DFT results

| Crystal | Space group | Theory | Remark | ΔH_f [eV per atom] |
|---|---|---|---|---|
| rhombohedral Ga5In2N6Sb | R3m, #160 | r²SCAN | - | -0.3 |
| tetragonal AuNi2 | I4/mmm, #139 | OFR2 | - | 0.1 |
| tetragonal GaAg3Ca | I4mm, #107 | MS1 | - | -0.3 |
| monoclinic Al2Ag2Se3Te | C2, #5 | AM05 | doubtful: it includes the strain energy of another functional's geometry | -0.5 |